DFT results

When tetragonal Ba4Hf3Se10 (I4/mmm) is calculated with HSE06, the cell volume per atom is 29.5 A^3/atom.
We ran r2SCAN on tetragonal CuGa2NiPt4 (P4/mmm) and found that its cell volume per atom is 13.8 A^3/atom.
We ran SevenNet-0 (machine-learned potential) on rhombohedral Co3Fe2Ni2 (R3m) and found that its arithmetic mean of the Voigt and Reuss shear moduli is 55.63 GPa, its Young's modulus (Voigt–Reuss–Hill average) is 150.9 GPa, its single-crystal elastic constant C11 is 253.3 GPa, its single-crystal elastic constant C12 is 105.5 GPa, its single-crystal elastic constant C13 is 124.7 GPa and its single-crystal elastic constant C33 is 398.4 GPa.
When triclinic C26H10F2N4S2 (P-1) is calculated with LDA, the hole effective mass (harmonic mean over directions) is 3.096 m₀.
When phi-AgIn2 (+1.5% [110] uniaxial strain) is calculated with PBEsol, the DOS within ~0.2 eV of EF is 0.393 states/eV per atom.
We ran SOGGA on Y4Cu2ZnGa (R-3m) and found that its cell volume per atom is 21.0 A^3/atom.
When monoclinic As2CeK3S8 (P21/c) is calculated with PBEsol, the ⟨dNN⟩ (As site, 4-fold coordination) is 2.189 angstrom.
We ran r2SCAN+D3(BJ) on monoclinic BrClI4Zr2 (Pm) (under an applied pressure of 3 GPa) and found that its distance from I to its farthest first-shell neighbor is 2.894 angstrom and its relative change in volume ΔV/V0 is -13.96 %.
We ran LDA on tetragonal As4Au3Ca2 (P4mm) and found that its cell volume per atom is 20.2 A^3/atom.
When ilmenite NiO3Ti (R-3) is calculated with mBJ, the maximum local spin moment is 1.788 Bohr magnetons. In experiments on it, the ordered moment is 2.2 μB (trigonal, for Ni, 4.2 K).
When cubic CuInPdZr (F-43m) (lattice parameters set to TiPdCuIn values) is calculated with PBEsol, the DOS within ~0.2 eV of EF is 0.354 states/eV per atom, the mean Fermi velocity ⟨vF⟩ is 4.682 10⁵ m/s, the arithmetic mean of the Voigt and Reuss shear moduli is 58.62 GPa, the Young's modulus (Voigt–Reuss–Hill average) is 160.9 GPa, the single-crystal elastic constant C11 is 243.9 GPa and the single-crystal elastic constant C12 is 194.7 GPa.
When defect chalcopyrite Ga2HgSe4 (I-4) (+3% [001] uniaxial strain) is calculated with GLLB-SC, the hole effective mass (harmonic mean over directions) is 0.300 m₀.